- CaSnP₂Se₆ (P1̄): r²SCAN net magnetic moment μ 0.0 Bohr magnetons per atom
- vanadium dioxide fluoride (VO₂F) (Pna2₁): r²SCAN net magnetic moment μ 0.0 Bohr magnetons per atom
- lithium chloride (LiCl) (Pnma): r²SCAN net magnetic moment μ 0.0 Bohr magnetons per atom
- MoRu (Pmma): r²SCAN net magnetic moment μ 0.0 Bohr magnetons per atom
- LuMgPd₂ (P4/mmm): r²SCAN net magnetic moment μ 0.0 Bohr magnetons per atom
- CuPaCl₆ (R3̄): PBEsol net magnetic moment μ 0.0 Bohr magnetons per atom
- monoclinic cobalt diantimonide (P2₁/c): r²SCAN net magnetic moment μ 0.0 Bohr magnetons per atom
- PtSbSe (P2₁3): r²SCAN net magnetic moment μ 0.0 Bohr magnetons per atom
- Sr2PbSe3 (Immm): r2SCAN+rVV10 net magnetic moment μ 0.0 Bohr magnetons per atom
- KTeO₂F (Cm): r²SCAN net magnetic moment μ 0.0 Bohr magnetons per atom
- Tl₃(BH₄)Br₂ (Cmcm): r2SCAN+rVV10 net magnetic moment μ 0.0 Bohr magnetons per atom
- PtGeP (P213): r²SCAN net magnetic moment μ 0.0 Bohr magnetons per atom
- Ta₂OsPdSn₂ (P4̄m2): r2SCAN+rVV10 net magnetic moment μ 0.0 Bohr magnetons per atom
- Ba₂Hg₂InSn (P6̄m2): r²SCAN net magnetic moment μ 0.1 Bohr magnetons per atom
- LaAu3In4 (R-3m): r²SCAN net magnetic moment μ 0.0 Bohr magnetons per atom
- RbYO₂ (P6₃/mmc): HSE06 net magnetic moment μ 0.0 Bohr magnetons per atom
- Y₂Zn₂Al (Immm): PBE net magnetic moment μ 0.0 Bohr magnetons per atom
- SrAuSi3 (P4/nmm): r²SCAN net magnetic moment μ 0.0 Bohr magnetons per atom
- lithium zinc arsenide (LiZnAs) (P6₃mc): r²SCAN net magnetic moment μ 0.0 Bohr magnetons per atom
- tetragonal thallium indium telluride: r²SCAN net magnetic moment μ 0.0 Bohr magnetons per atom
- NaLiHg2Bi2 (P-3m1): r²SCAN net magnetic moment μ 0.0 Bohr magnetons per atom
- Ca2NI (P63/mmc): r²SCAN net magnetic moment μ 0.0 Bohr magnetons per atom
- Rh₃Cd₂Sn (P3̄m1): PBEsol net magnetic moment μ 0.0 Bohr magnetons per atom
- BaZn2P2 (P-3m1): r²SCAN net magnetic moment μ 0.0 Bohr magnetons per atom